Computed values

Task: estimate the AM05 result for monoclinic TaIrO4 in P21/c, no. 14 (at 20 GPa).
Answer: computed energy gap 0.22 eV

Task: estimate the HSE03 result for rhombohedral Al4P3As in R3m, no. 160 ([1-100], [0001] shear strain component = +4.5%).
Answer: computed energy gap 1.73 eV

Q: What does HSE06@PBE give for GeSi2N4 in Pm (-2% uniaxial strain along [001])?
A: The computed energy gap is 5.03 eV.

Q: What does HSE06@PBE give for high-temperature tetragonal NbPO5?
A: The computed energy gap is 5.31 eV.

Q: What does DFT-r2SCAN give for orthorhombic HfNb5Ti4Si6 in Amm2, no. 38 (cell parameters taken from HfZr5Ti4Si6)?
A: The computed energy gap is 0.00 eV.

Task: estimate the AM05 result for orthorhombic NiCoB2 in Pmn21, no. 31.
Answer: computed energy gap 0.00 eV

Task: estimate the DFT (LDA) result for a sheet of HfZrSn2Se8 (+1.5% biaxial strain in its plane).
Answer: computed energy gap 0.00 eV

Task: estimate the DFT-PBEsol result for orthorhombic VW in Cmmm, no. 65 ((001) biaxial strain, ε = -4.5%).
Answer: computed energy gap 0.00 eV